{"compound": "NiSi", "space_group": "Pnma", "system": "interstitial carbon, alternative low-energy site, C coordinated by 4 Si and 2 Ni, host Ni displaced off lattice sites, 0.78 Å from the nearest ideal Ni site", "method": "r2SCAN+rVV10 on rescaled r2SCAN geometries", "remark": "not checked against measurements", "ZPE-uncorrected site energy measured from the r2SCAN-preferred carbon site (coordination of 3 Si and 3 Ni) [eV]": 0.11}
{"compound": "TiC", "space_group": "Fm-3m", "system": "interstitial sulfur, competing low-energy geometry, S_C plus the kicked-out C in an off-lattice position, S coordination: 6 Ti + 3 C, d(S–nearest ideal C site) = 0.03 Å", "method": "r²SCAN", "remark": "not checked against measurements; the lowest interstitial has a host atom off its site, which may take a high barrier to reach", "energy above the r2SCAN most stable configuration, 6-fold Ti-coordinated S with host C shifted from its lattice positions, ZPE not included [eV]": 0.09}
{"compound": "Mo3Si", "space_group": "Pm-3n", "system": "interstitial sulfur, other low-energy S position, 1 Si + 4 Mo coordination, distance to nearest ideal Si site 1.33 Å", "method": "r2SCAN+rVV10 on rescaled r2SCAN geometries", "remark": "not checked against measurements", "ΔE vs. r2SCAN ground-state site (S coordinated by 1 Si + 4 Mo, off-site host Si), excl. ZPE [eV]": 0.05}
{"compound": "AlTiN2", "space_group": "I4_1/amd", "system": "interstitial helium, other low-energy He position, 1 Al + 2 N coordination, distance to nearest ideal Al site 0.95 Å", "method": "PBEsol on rescaled r2SCAN geometries", "remark": "not checked against measurements", "energy relative to r2SCAN's most stable site (He next to 2 Ti, 4 N and 2 Al), without zero-point energy [eV]": 0.15}
{"compound": "TaN", "space_group": "P-62m", "system": "interstitial I, another low site, I takes a site of N and pushes that atom out, I next to 5 Ta and 5 N, host Ta/N displaced off the lattice sites, 0.41 Å from the nearest ideal N site", "method": "PBEsol on rescaled r2SCAN geometries", "remark": "not checked against measurements; the small cell strains the interstitial, raising its energy", "relative energy (above r2SCAN's most stable site, which has I next to 5 Ta and 5 N, host Ta/N displaced off the lattice sites; without zero-point energy) [eV]": 0.14}